Formula, Space group, Case, Functional, Average electron effective mass [mₑ]
orthorhombic Ta2O5, #59, uniaxial strain ∥ [001]: -0.75%, revPBE, 0.41
gaspéite (NiCO3), -, -, LDA+U, 3.09